Calculated properties

When rhombohedral lanthanum fluoride (R3̄c) is calculated with r2SCAN, of the electrons alone, at long wavelengths, the birefringence magnitude is 0.107 and the refractive index is 1.661. In experiments on LaF3 (P-3c1), the refractive index is 1.639 (single crystal, at 325 nm, 300 K).